Formula	Symmetry	Method	Result
Y5UN6	C2/m, monoclinic	HSE06 hybrid DFT	theoretical band gap Eg 0.00 eV
CaLaMnCrO6	Pc	r²SCAN+U	density-of-states mass of conduction electrons 2.1 mₑ; effective DOS Nc (T = 300 K) 7.4e+19 cm^-3; spacing of the two lowest conduction bands in the spin channel of the CBM 0.00 eV; energy of the opposite-spin conduction band minimum above the CBM 0.69 eV; mh 4.4 mₑ; valence band DOS mass 5.8 mₑ
Cs2Na2ThO4	C2/m, monoclinic	r²SCAN with spin–orbit coupling	spin splitting ΔEVB 0.00 meV; linear spin-splitting coefficient for holes 0.00 eV Å; conduction-electron spin splitting 0.00 meV; spin-splitting coefficient α for conduction electrons 0.00 eV Å
Cs2AgPuBr6	Fm-3m, cubic	r²SCAN+rVV10	minimum Ag–Br interatomic distance 2.80 angstrom; minimum Pu–Br interatomic distance 2.84 angstrom; minimum Cs–Br interatomic distance 3.99 angstrom
Sr4Cu6F19	I23, cubic	r2SCAN meta-GGA	theoretical band gap Eg of the nonmetallic spin channel 4.46 eV
TaFe4Ni	F-43m	r2SCAN meta-GGA	G 96.8 GPa; Young's modulus 248 GPa; Poisson's ratio 0.28; density 10.2 g/cm³; bulk modulus B 187 GPa; universal anisotropy 0.39
Sr2LaNi4Ga2	C2/m, monoclinic	r2SCAN meta-GGA	L* 78; CIE a* 1; CIE b* 1; CIE 1976 a,b chroma 2
Ac2MnPuS6	R-3	r2SCAN meta-GGA	absolute local spin moment on Mn including SOC 4.15 Bohr magnetons; absolute local spin moment on Pu including SOC 4.03 Bohr magnetons; net spin magnetic moment including spin–orbit interaction 8.85 μB per formula unit
MgCo2In5	P4_2/m, tetragonal	r2SCAN meta-GGA	abs(CQ) for Co 15.4 MHz; highest-frequency Co NQR line 2.96 MHz
Sr3P2S8	R-3c, rhombohedral	HSE06 hybrid DFT	theoretical smallest direct band-gap energy Eg,dir 3.91 eV; theoretical electronic band gap Eg with SOC included 3.89 eV
La2Zn3Ge	Pmm2, orthorhombic	r2SCAN meta-GGA	mean Bader charge on lanthanum atoms 1.45 e; mean Bader charge on zinc atoms -0.55 e; mean Bader charge on germanium atoms -1.24 e
Sc5Ru4Ir	P4/mmm, tetragonal	r2SCAN meta-GGA	interband ε2 at 0.5 eV 35; interband ε2 at 0.75 eV 18; interband ε2 at 1 eV 14; interband ε2 at 1.25 eV 9.2; interband ε2 at 1.5 eV 6.4; interband ε2 at 2 eV 7.9